With rev-vdW-DF2, we obtain for loss of one H atom from adsorbed CH3NH2 to the surface, forming CH3NH* and H*, on Al-terminated Al3Ta(110) a N-H separation at the saddle point for the dissociating bond of 1.54 Å, a modulus of the imaginary harmonic frequency of the transition structure on a rigid slab of 1210 cm⁻¹, a q_ads(TS), net Bader charge of -0.90 e and a ΔZPE‡ (forward) of -0.26 eV.
Calculations on the reaction CHNH* → HCN* + H* on Ni/Si-terminated NiSi(111) with rev-vdW-DF2 yield a N-H separation at the saddle point for the dissociating bond of 1.45 Å, a modulus of the imaginary harmonic frequency of the transition structure on a rigid slab of 1042 cm⁻¹, a q_ads(TS), net Bader charge of -1.34 e and a ΔZPE‡ (forward) of -0.23 eV.
Calculations on the reaction N2H4* → NH2NH* + H* on Ru(10-11) with rev-vdW-DF2 yield a N-H separation at the saddle point for the dissociating bond of 1.46 Å, a modulus of the imaginary harmonic frequency of the transition structure on a rigid slab of 1242 cm⁻¹, a q_ads(TS), net Bader charge of -0.15 e and a ΔZPE‡ (forward) of -0.22 eV.
With rev-vdW-DF2, we obtain for CH3NH2* → CH3NH* + H* on Cu(111) a N-H separation at the saddle point for the dissociating bond of 1.62 Å, a modulus of the imaginary harmonic frequency of the transition structure on a rigid slab of 1166 cm⁻¹, a q_ads(TS), net Bader charge of -0.30 e and a ΔZPE‡ (forward) of -0.24 eV.
Calculations on the reaction NH2* + NH* → NH3* + N* on N-terminated ε-TaN(10-11) with rev-vdW-DF2 yield a N-H separation at the saddle point for the dissociating bond of 1.34 Å, a N-H bond length in the transition state (forming bond) of 1.34 Å, a modulus of the imaginary harmonic frequency of the transition structure on a rigid slab of 1426 cm⁻¹, a q_ads(TS), net Bader charge of -1.46 e and a ΔZPE‡ (forward) of -0.12 eV.
Calculations on the reaction NH3* → NH2* + H* on Mo(110) precovered with 3.6 Br per nm² (1.12 nm² cell) with rev-vdW-DF2 yield a N-H separation at the saddle point for the dissociating bond of 1.33 Å, a modulus of the imaginary harmonic frequency of the transition structure on a rigid slab of 1274 cm⁻¹, a q_ads(TS), net Bader charge of -0.30 e and a ΔZPE‡ (forward) of -0.18 eV.
Calculations on the reaction CHNHC* → CHNC* + H* on Ir(111) with rev-vdW-DF2 yield a N-H separation at the saddle point for the dissociating bond of 1.51 Å, a modulus of the imaginary harmonic frequency of the transition structure on a rigid slab of 1034 cm⁻¹, a q_ads(TS), net Bader charge of -0.48 e and a ΔZPE‡ (forward) of -0.20 eV.
Calculations on the reaction CNHC* → CNC* + H* on Ni(111) with rev-vdW-DF2 yield a N-H separation at the saddle point for the dissociating bond of 1.42 Å, a modulus of the imaginary harmonic frequency of the transition structure on a rigid slab of 1489 cm⁻¹, a q_ads(TS), net Bader charge of -0.85 e and a ΔZPE‡ (forward) of -0.21 eV.
Calculations on the Mo(NH2)I(ad) → Mo(HI)(NH)(ad) step on the Mo/N termination of β-Mo2N(001) with rev-vdW-DF2 (remark: a lower path, on which other bonds change too, may exist; the barrier may be too low, as DFT didn't follow the whole path) yield a N-H separation at the saddle point for the dissociating bond of 2.15 Å, an I-H bond length in the transition state (forming bond) of 1.68 Å, a modulus of the imaginary harmonic frequency of the transition structure on a rigid slab of 433 cm⁻¹, a q_ads(TS), net Bader charge of -0.23 e and a ΔZPE‡ (forward) of -0.19 eV.
Calculations on loss of one H atom from adsorbed CH3C(CH3)NH to the surface, forming CH3C(CH3)N* and H*, on Si-terminated Mo3Si(110) with rev-vdW-DF2 yield a N-H separation at the saddle point for the dissociating bond of 1.29 Å, a modulus of the imaginary harmonic frequency of the transition structure on a rigid slab of 1076 cm⁻¹, a q_ads(TS), net Bader charge of -0.55 e and a ΔZPE‡ (forward) of -0.21 eV.
Calculations on CHNH* → HCN* + H* on Rh(111) with rev-vdW-DF2 yield a N-H separation at the saddle point for the dissociating bond of 1.41 Å, a modulus of the imaginary harmonic frequency of the transition structure on a rigid slab of 1203 cm⁻¹, a q_ads(TS), net Bader charge of -0.36 e and a ΔZPE‡ (forward) of -0.24 eV.
Calculations on the surface reaction Ti(NH3)Cl2(ads) → Ti(HCl)(NH2)Cl(ads) on TiN(100) with N/Ti termination with rev-vdW-DF2 yield a N-H separation at the saddle point for the dissociating bond of 2.41 Å, a Cl-H bond length in the transition state (forming bond) of 1.30 Å, a modulus of the imaginary harmonic frequency of the transition structure on a rigid slab of 223 cm⁻¹, a q_ads(TS), net Bader charge of -0.09 e and a ΔZPE‡ (forward) of -0.16 eV.
With rev-vdW-DF2, we obtain for the reaction HN(CH3)2* → N(CH3)2* + H* on Si-terminated tetragonal MoSi2(112) precovered with 2.4 N(CH3)2 per nm² (surface cell area 1.24 nm²) a N-H separation at the saddle point for the dissociating bond of 1.52 Å, a modulus of the imaginary harmonic frequency of the transition structure on a rigid slab of 1065 cm⁻¹, a q_ads(TS), net Bader charge of -0.66 e and a ΔZPE‡ (forward) of -0.24 eV.
With rev-vdW-DF2, we obtain for the step in which adsorbed NH3 and adsorbed Cl react to give adsorbed NH2 and adsorbed HCl on Hf/N-terminated HfN(100) (remark: freeing the products takes more than this barrier; a reactant or product has no intact minimum) a N-H separation at the saddle point for the dissociating bond of 2.33 Å, a H-Cl bond length in the transition state (forming bond) of 1.35 Å, a modulus of the imaginary harmonic frequency of the transition structure on a rigid slab of 148 cm⁻¹, a q_ads(TS), net Bader charge of -0.77 e and a ΔZPE‡ (forward) of -0.16 eV.
Calculations on loss of one H atom from adsorbed CH3NHCH2CH2N(CH3)CH3 to the surface, forming CH3N(CH3)CH2CH2NCH3* and H*, on Si-terminated CoSi2(111) with rev-vdW-DF2 yield a N-H separation at the saddle point for the dissociating bond of 1.48 Å, a modulus of the imaginary harmonic frequency of the transition structure on a rigid slab of 1103 cm⁻¹, a q_ads(TS), net Bader charge of -0.45 e and a ΔZPE‡ (forward) of -0.24 eV.
Calculations on the decomposition of chemisorbed or physisorbed CHNH2 to surface-bound CHNH and H on Al/Ni-terminated NiAl(110) with rev-vdW-DF2 yield a N-H separation at the saddle point for the dissociating bond of 1.46 Å, a modulus of the imaginary harmonic frequency of the transition structure on a rigid slab of 1151 cm⁻¹, a q_ads(TS), net Bader charge of -1.13 e and a ΔZPE‡ (forward) of -0.23 eV.
Calculations on the reaction CH3NH2* → CH3NH* + H* on Si-terminated ZrSi2(021) (axes c < a < b) with rev-vdW-DF2 yield a N-H separation at the saddle point for the dissociating bond of 1.38 Å, a modulus of the imaginary harmonic frequency of the transition structure on a rigid slab of 1267 cm⁻¹, a q_ads(TS), net Bader charge of -0.44 e and a ΔZPE‡ (forward) of -0.18 eV.
Calculations on loss of one H atom from adsorbed CNH to the surface, forming CN* and H*, on Si-terminated NiSi2(111) with rev-vdW-DF2 yield a N-H separation at the saddle point for the dissociating bond of 1.20 Å, a modulus of the imaginary harmonic frequency of the transition structure on a rigid slab of 529 cm⁻¹, a q_ads(TS), net Bader charge of -0.66 e and a ΔZPE‡ (forward) of -0.17 eV.
Calculations on the surface reaction CH3NH2* → CH3NH* + H* on the Ni-terminated δ-Ni2Si(100) surface (axes b < a < c) with rev-vdW-DF2 yield a N-H separation at the saddle point for the dissociating bond of 1.42 Å, a modulus of the imaginary harmonic frequency of the transition structure on a rigid slab of 1043 cm⁻¹, a q_ads(TS), net Bader charge of -0.29 e and a ΔZPE‡ (forward) of -0.18 eV.
Calculations on the step in which adsorbed NH3 and adsorbed Cl react to give adsorbed NH2 and adsorbed HCl on Al/Co-terminated CoAl(110) with rev-vdW-DF2 yield a N-H separation at the saddle point for the dissociating bond of 2.24 Å, a H-Cl bond length in the transition state (forming bond) of 1.32 Å, a modulus of the imaginary harmonic frequency of the transition structure on a rigid slab of 118 cm⁻¹, a q_ads(TS), net Bader charge of -0.67 e and a ΔZPE‡ (forward) of -0.15 eV.